{"formula": "PtMn2", "sg": "Immm", "xc": "DFT (PBEsol)", "remark": "not the ground state", "net moment [μB/atom]": 2.58}
{"formula": "L10 NiAu", "case": "magnetic moments reversed on every other (110) plane", "xc": "r²SCAN+rVV10", "net moment [μB/atom]": 0.00}
{"formula": "MnFe3Pd2Pt2", "sg": "P4mm, no. 99", "case": "lattice parameters set to MnFe3Pd2Ni2 values", "xc": "DFT (PBE)", "net moment [μB/atom]": 1.70}
{"formula": "Mn7Co", "sg": "Im-3m, no. 229", "xc": "DFT-LDA", "net moment [μB/atom]": 0.00}
{"formula": "VSnS4", "sg": "C2/m, no. 12", "case": "+1.6% axial strain in the [001] direction", "xc": "PBE+D3(BJ)", "net moment [μB/atom]": 0.11}
{"formula": "CoAl", "sg": "R-3m", "case": "+1% biaxial strain in the (0001) plane", "xc": "DFT-LDA", "net moment [μB/atom]": 0.61}
{"formula": "Ti2CrN3", "sg": "P-3m1, no. 164", "case": "applied [1-100]–[0001] shear of +4.5%", "xc": "DFT (r2SCAN)", "net moment [μB/atom]": 0.43}
{"formula": "BiInCr2O6", "sg": "R3, no. 146", "xc": "DFT (r2SCAN)", "net moment [μB/atom]": 0.60}
{"formula": "CaCr4S8", "sg": "R-3m, no. 166", "case": "magnetic moments reversed on every other (10-10) plane", "xc": "DFT (PBEsol)", "net moment [μB/atom]": 0.00}
{"formula": "Li3Mn4NiO8", "sg": "C2/m, no. 12", "xc": "PBE+U", "net moment [μB/atom]": 0.19}
{"formula": "Ru3Ir2Co", "sg": "C2/m, no. 12", "case": "under biaxial strain of -1% in the (100) plane", "xc": "DFT-LDA", "net moment [μB/atom]": 0.00}
{"formula": "CoAu3AgCd3", "sg": "P4mm, no. 99", "xc": "WC", "net moment [μB/atom]": 0.17}